First-principles data

| Formula | Case | Theory | Remark | Result |
|---|---|---|---|---|
| activated complex in the gas-phase protolytic reaction between Ti(OH)3F and H2O that yields Ti(OH)4 and HF | along the singlet reaction coordinate | ωB97X-D3(BJ) | - | imaginary frequency magnitude 443 cm⁻¹; sum of Hirshfeld charges on the atoms of the first reactant -0.05 e |
| activated complex in the gas-phase protolytic reaction between SiI3OCH3 and HI that yields SiI4 and CH3OH | along the singlet reaction coordinate | ωB97X-D3(BJ) | - | imaginary frequency magnitude 107 cm⁻¹; sum of Hirshfeld charges on the atoms of the first reactant 0.19 e |
| transition state of the gas-phase abstraction Ti(CH3)2Cp2 + Cl → Ti(CH2)(CH3)Cp2 + HCl | on the S = 1/2 spin surface | ωB97X-D3(BJ) | - | imaginary frequency magnitude 858 cm⁻¹; sum of Hirshfeld charges on the atoms of the first reactant 0.24 e; net spin population (α − β) on the first reactant moiety 0.72 |
| transition state of the gas-phase oxidative addition Rh(EtCp) + HF → RhH(EtCp)F | triplet pathway | ωB97X-D3(BJ) | - | imaginary frequency magnitude 987 cm⁻¹; sum of Hirshfeld charges on the atoms of the first reactant 0.24 e; net spin population (α − β) on the first reactant moiety 1.86 |
| transition state of the gas-phase reaction Al(CH3)3 + Si(OH)3(Si(OH)3) → Al(Si(OH)3)(CH3)2 + Si(OH)3(CH3) | singlet path, step 2 of 2; second reactant: a molecular model of an oxygen vacancy, which is an Si-Si bond; surface modeled: silica | ωB97X-D3(BJ) | another of the model's groups binds in the highest saddle, which may lie too low | imaginary frequency magnitude 93 cm⁻¹; Al–O bond length for the shorter additional bond between the two reactants 1.97 Å; Mayer BO (Al-O, shorter additional reactant–reactant bond) 0.46; d(Al–O) of the longer extra bond linking the two reactants 2.12 Å; MBO(Al–O) for the longer additional inter-reactant bond 0.37; sum of Hirshfeld charges on the atoms of the first reactant -0.08 e |
| activated complex in the gas-phase protolytic reaction between MoBr4 and HCOOH that yields Mo(HCOO)Br3 and HBr | triplet pathway | ωB97X-D3(BJ) | - | imaginary frequency magnitude 99 cm⁻¹; sum of Hirshfeld charges on the atoms of the first reactant 0.14 e; net spin population (α − β) on the first reactant moiety 1.93 |
| activated complex in the gas-phase protolytic reaction between AlH2(CH3) and H2 that yields AlH3 and CH4 | along the singlet reaction coordinate | ωB97X-D3(BJ) | - | imaginary frequency magnitude 1426 cm⁻¹; length of the additional Al-H bond between the two reactants 1.66 Å; bond order (Mayer) of the additional Al···H bonding interaction between the reactants 0.32; sum of Hirshfeld charges on the atoms of the first reactant 0.01 e |
| second transition state in the aqueous cleavage of the Y-O bond of Y(OH)F(H2O)-OY(OH)2(H2O) (a cluster model of Y2O3) by H2O2 (keeping its O-O bond) | 3 further explicit waters, etchant at 1 mol/L, a path on which the metal first binds the new group; at this point: Y-O breaks | B3LYP-D4/C-PCM | - | imaginary frequency magnitude 62 cm⁻¹ |